DFT results

Calculations on FeMg₂Na₃O₆ (C2/m, No. 12) with r2SCAN+U yield a magnetization M of 0.25 μB per atom.